Simulation summary

* M-phase (P21/c) HfO2 (-111) film with 6 layers of metal ions and vacuum on both sides, clean surfaces, 1 Ca substituting for Hf and 1 O vacancy per 44 Å² cell, dopants in the subsurface (second) cation layer: LDA on r²SCAN+rVV10 geometries (remark: the same calculation in r2SCAN+rVV10 missed its lab check) segregation energy from the film's middle (negative if favorable) -0.471 eV per Ca